{"compound": "CsLaTa2O6", "space_group": "Fm-3m", "method": "AM05", "density of states within about 0.2 eV of the Fermi level [states/eV per atom]": 0.301}
{"compound": "tetragonal HfZr2Ag intermetallic", "space_group": "P4/mmm, #123", "system": "+2% biaxial strain in the (110) plane", "method": "DFT-r2SCAN", "density of states within about 0.2 eV of the Fermi level [states/eV per atom]": 0.802, "mean Fermi velocity [10⁵ m/s]": 2.693, "energy relative to the unstrained cell [meV/atom]": 6.466, "mean in-plane stress, positive in tension [GPa]": 2.456}
{"compound": "tetragonal AgIn5 intermetallic", "space_group": "P4/mmm, #123", "method": "WC", "density of states within about 0.2 eV of the Fermi level [states/eV per atom]": 0.417}
{"compound": "trigonal SrScNi2Ga2 intermetallic", "space_group": "P-3m1, #164", "method": "rev-vdW-DF2", "density of states within about 0.2 eV of the Fermi level [states/eV per atom]": 0.820}
{"compound": "HgGeBi2", "space_group": "I-42d", "system": "+1.6% uniaxial strain along [110]", "method": "DFT-r2SCAN", "density of states within about 0.2 eV of the Fermi level [states/eV per atom]": 0.150, "energy relative to the unstrained cell [meV/atom]": 0.994, "uniaxial stress, positive in tension [GPa]": 0.590}
{"compound": "trigonal sodium technetium fluoride (Na2TcF6)", "space_group": "P-3m1, #164", "method": "DFT-PBEsol", "remark": "doubtful: the average over energy may be far from the value at the Fermi level itself, and can even change the other way", "density of states within about 0.2 eV of the Fermi level [states/eV per atom]": 1.600}
{"compound": "tetragonal NbIrAgAl intermetallic", "space_group": "P4_2/mmc, #131", "method": "DFT-HSE06", "density of states within about 0.2 eV of the Fermi level [states/eV per atom]": 0.261}
{"compound": "tetragonal RuCo2NiAl4 intermetallic", "space_group": "P4/mmm, #123", "system": "-1.2% biaxial strain in the (100) plane", "method": "HSE03", "density of states within about 0.2 eV of the Fermi level [states/eV per atom]": 0.238, "spin polarisation near the Fermi level [%]": 7.47, "largest spin moment on one atom [μB]": 1.230}
{"compound": "trigonal tantalum nitride (Ta2N)", "space_group": "P-31m, #162", "system": "+2.4% uniaxial strain along [1-100]", "method": "r2SCAN+SOC", "density of states within about 0.2 eV of the Fermi level [states/eV per atom]": 0.343, "energy relative to the unstrained cell [meV/atom]": 8.369, "uniaxial stress, positive in tension [GPa]": 8.552}
{"compound": "tetragonal lanthanum iron silicide (LaFeSi3)", "space_group": "I4mm, #107", "system": "-4.5% uniaxial strain along [110]", "method": "DFT-r2SCAN", "density of states within about 0.2 eV of the Fermi level [states/eV per atom]": 0.435, "uniaxial stress, positive in tension [GPa]": -9.466}
{"compound": "tetragonal ZnY2Cu2 intermetallic", "space_group": "P4/mbm, #127", "method": "DFT-PBEsol", "remark": "doubtful", "density of states within about 0.2 eV of the Fermi level [states/eV per atom]": 0.795}
{"compound": "WZn7", "space_group": "Fm-3m", "method": "DFT-r2SCAN", "density of states within about 0.2 eV of the Fermi level [states/eV per atom]": 0.239, "shear modulus (Hill average) [GPa]": 54.75, "Young's modulus (Hill average) [GPa]": 143.2, "elastic constant C11 [GPa]": 168.2, "elastic constant C12 [GPa]": 102.1, "elastic constant C44 [GPa]": 76.79}
{"compound": "orthorhombic Hf3BN2", "space_group": "Immm, #71", "method": "revTPSS", "density of states within about 0.2 eV of the Fermi level [states/eV per atom]": 0.229}
{"compound": "orthorhombic FePt2Pd intermetallic", "space_group": "Pmmm, #47", "method": "rVV10", "density of states within about 0.2 eV of the Fermi level [states/eV per atom]": 0.981, "mean Fermi velocity [10⁵ m/s]": 3.516, "spin polarisation near the Fermi level [%]": -9.08, "shear modulus (Hill average) [GPa]": 67.97, "Young's modulus (Hill average) [GPa]": 182.7, "largest spin moment on one atom [μB]": 3.138}
{"compound": "BaAgIn6", "space_group": "P4/mmm", "method": "MS2", "density of states within about 0.2 eV of the Fermi level [states/eV per atom]": 0.280}
{"compound": "cubic TbFe4Au intermetallic", "space_group": "F-43m, #216", "method": "DFT-PBEsol", "density of states within about 0.2 eV of the Fermi level [states/eV per atom]": 2.104, "spin polarisation near the Fermi level [%]": -78.41, "largest spin moment on one atom [μB]": 5.805}
{"compound": "tetragonal MgCrRh2 intermetallic", "space_group": "P4/mmm, #123", "method": "WC", "density of states within about 0.2 eV of the Fermi level [states/eV per atom]": 0.981, "mean Fermi velocity [10⁵ m/s]": 1.892, "spin polarisation near the Fermi level [%]": 75.62, "largest spin moment on one atom [μB]": 2.062}
{"compound": "monoclinic Ag4IrCu3 intermetallic", "space_group": "C2/m, #12", "method": "DFT-PBEsol", "density of states within about 0.2 eV of the Fermi level [states/eV per atom]": 0.414}
{"compound": "hexagonal lutetium silver silicide (LuAgSi)", "space_group": "P-62m, #189", "system": "+2.25% shear strain between [1-100] and [11-20]", "method": "revTPSS", "density of states within about 0.2 eV of the Fermi level [states/eV per atom]": 0.151}
{"compound": "AgAu5Cu", "space_group": "Imm2", "method": "EV93", "density of states within about 0.2 eV of the Fermi level [states/eV per atom]": 0.263}
{"compound": "monoclinic PdPt4 intermetallic", "space_group": "C2/m, #12", "method": "DFT-PBEsol", "density of states within about 0.2 eV of the Fermi level [states/eV per atom]": 1.797}
{"compound": "monoclinic Sc2Au2Ag3 intermetallic", "space_group": "C2/m, #12", "system": "on the lattice of Sc2Au2Zn3", "method": "DFT-r2SCAN", "density of states within about 0.2 eV of the Fermi level [states/eV per atom]": 0.660}
{"compound": "FeCoAl", "space_group": "P3m1", "method": "DFT-r2SCAN", "density of states within about 0.2 eV of the Fermi level [states/eV per atom]": 0.755, "spin polarisation near the Fermi level [%]": -37.97, "largest spin moment on one atom [μB]": 2.725}
{"compound": "Nb2C", "space_group": "Pnnm", "method": "revTPSS", "density of states within about 0.2 eV of the Fermi level [states/eV per atom]": 0.436}
{"compound": "tetragonal Mg6CdAl intermetallic", "space_group": "P4/mmm, #123", "method": "OFR2", "density of states within about 0.2 eV of the Fermi level [states/eV per atom]": 0.382}
{"compound": "Ni3Cd", "space_group": "I4/mmm", "method": "DFT-r2SCAN", "density of states within about 0.2 eV of the Fermi level [states/eV per atom]": 0.779, "spin polarisation near the Fermi level [%]": -53.17, "largest spin moment on one atom [μB]": 0.538}
{"compound": "tetragonal ScTa2Ga4 intermetallic", "space_group": "I4/mmm, #139", "method": "HISS+SOC", "density of states within about 0.2 eV of the Fermi level [states/eV per atom]": 0.258}
{"compound": "orthorhombic lutetium rhodium copper germanide (Lu2RhCuGe4)", "space_group": "Amm2, #38", "method": "DFT-PBEsol", "density of states within about 0.2 eV of the Fermi level [states/eV per atom]": 0.287}
{"compound": "monoclinic potassium iridium sulfide (K4IrS4)", "space_group": "C2/m, #12", "method": "PBEsol+SOC", "remark": "not the ground state", "density of states within about 0.2 eV of the Fermi level [states/eV per atom]": 0.540, "largest spin moment on one atom [μB]": 1.174, "largest orbital moment on one atom, in size [μB]": 0.315}
{"compound": "hexagonal cadmium selenide (CdSe)", "space_group": "P6_3/mmc, #194", "method": "LDA+SOC", "density of states within about 0.2 eV of the Fermi level [states/eV per atom]": 0.083}
{"compound": "trigonal barium calcium copper arsenide (BaCaCu2As2)", "space_group": "P-3m1, #164", "method": "DFT (LDA)", "density of states within about 0.2 eV of the Fermi level [states/eV per atom]": 0.148}
{"compound": "tetragonal TiAg3 intermetallic", "space_group": "I4/mmm, #139", "method": "DFT (LDA)", "density of states within about 0.2 eV of the Fermi level [states/eV per atom]": 0.892, "mean Fermi velocity [10⁵ m/s]": 2.755, "largest spin moment on one atom [μB]": 0.000, "shear modulus (Hill average) [GPa]": 42.26, "Young's modulus (Hill average) [GPa]": 115.4, "elastic constant C11 [GPa]": 179.3}